DFT results

amorphous SiO2 with a surface OH density of 4.1 nm⁻², band of the Si-O stretch of O bonded to Hf and Si (mixed with the Hf-O stretch of O bonded to Hf and Si; one mode per cell) at the reacting site before the step O-H* + O-HfI3* → (O)2HfI2* + HI (earlier: HfI4 binds at O-H and loses I as HI), 1.5 nm² supercell; rev-vdW-DF2 (remark: such values missed their lab check in r2SCAN+rVV10; one small patch, and a learned potential made the glass); ν̃_harm: 1035 1/cm